DFT results

Within r2SCAN+rVV10, NiRb<sub>2</sub>Sb<sub>2</sub>(100) [Cmcm, No. 63] (11.0 Å thick film) is found to have an electron work function of 3.02 eV.
Al<sub>4</sub>PdY<sub>5</sub>(110) [P4/mmm, No. 123] (5.0 Å thick film) was studied in HSE, where its electron work function equals 3.04 eV.
A film with its surfaces parallel to the (10-10) planes of InPdTi (ca. 8 Å thick, outermost indium exchanged for zinc) was studied in GGA-PBEsol, where its electron work function equals 4.85 eV.
Hf<sub>3</sub>SiN(110) [Cmcm, No. 63] (9.6 Å thick film) was studied in optB88-vdW, where its electron work function equals 3.85 eV.
Within r2SCAN+D3(BJ), RuNb<sub>5</sub>(110) [P4/mmm, No. 123] (4.5 Å thick film) is found to have an electron work function of 4.33 eV.
Within GGA-PBEsol, a (100) film of Pt4Ni5 (about 8 Å thick ({110} on the underlying cubic axes), with Fe for the outermost Ni) is found to have an electron work function of 4.58 eV.
Within HSE, the (11-20) surface of CrIr2Pd [R-3m] (4.0 Å film) is found to have an electron work function of 4.25 eV.
Within HSE, In<sub>3</sub>Ag<sub>2</sub>Au<sub>5</sub>(001) [C2/c, No. 15] (7.7 Å thick film) is found to have an electron work function of 4.42 eV.
Within GGA-PBEsol, the (100) surface of GaSnBi [I4mm] (12.0 Å film) is found to have an electron work function of 4.04 eV.
The (110) surface of CaLaNiCu [Amm2] (7.1 Å film) was studied in GGA-PBEsol, where its electron work function equals 3.08 eV.
AlLaGe<sub>2</sub>(001) [Cmcm, No. 63] (7.1 Å thick film) was studied in HSE, where its electron work function equals 3.48 eV.
Within HSE, a film with its surfaces parallel to the (101) planes of SnRh<sub>2</sub>Y<sub>3</sub> (thickness ≈ 10 Å, indices referred to the ordered cell) is found to have an electron work function of 3.07 eV.
Within rev-vdW-DF2, Nb<sub>2</sub>ZrHfSi<sub>2</sub>(100) [I4mm, No. 107] (5.7 Å thick film) is found to have an electron work function of 4.17 eV.
Within GGA-PBEsol, a film with its surfaces parallel to the (101) planes of PtSi (ca. 8 Å thick, outermost platinum exchanged for palladium) is found to have an electron work function of 4.58 eV.
A (11-20) film of MgYAu4Zn2 (about 9 Å thick, with Cu for the outermost Au) was studied in r²SCAN, where its electron work function equals 3.71 eV.
Within DFT-LDA, Bi<sub>2</sub>In<sub>4</sub>Ba(100) [P4<sub>2</sub>/mnm, No. 136] (9.1 Å thick film) is found to have an electron work function of 4.07 eV.
Within r2SCAN+rVV10, the (100) surface of Ni2ZrGe2 [P4/nmm] (5.7 Å film) is found to have an electron work function of 4.38 eV.
A film with its surfaces parallel to the (110) planes of Al<sub>5</sub>Cu<sub>2</sub>Ni<sub>2</sub>Ru (thickness ≈ 8 Å, indices referred to the ordered cell) was studied in r²SCAN, where its electron work function equals 4.80 eV.
Within r²SCAN, the (11-20) surface of SrPdNiZn [R3m] (6.4 Å film) is found to have an electron work function of 3.57 eV.
Within r²SCAN, AlCu<sub>6</sub>(11-20) [R-3m, No. 166] (5.2 Å thick film) (remark: doubtful) is found to have an electron work function of 4.30 eV.
HfAsP(100) [P4/nmm, No. 129] (14.3 Å thick film) was studied in r2SCAN+SOC, where its electron work function equals 4.42 eV.
Within DFT-LDA, SnAg(100) [I4/m, No. 87] (10.6 Å thick film) is found to have an electron work function of 4.40 eV.
Within HSE, the (100) surface of Sc5Fe [C2/m] (15.3 Å film) is found to have an electron work function of 3.06 eV.
The (010) surface of PtAuAg2 [C2/m] (5.6 Å film) was studied in HSE, where its electron work function equals 4.51 eV.